DFT results

[optB88-vdW//rev-vdW-DF2] scission of surface-bound CHCC into surface-bound CH and C2 on Ru(10-15) (remark: not checked against measurements): reaction energy with each species adsorbed separately = -0.48 eV
[optB88-vdW//rev-vdW-DF2] the reaction CH2N* → HCN* + H* on Mo(111) (remark: not checked against measurements): reaction energy with each species adsorbed separately = -0.34 eV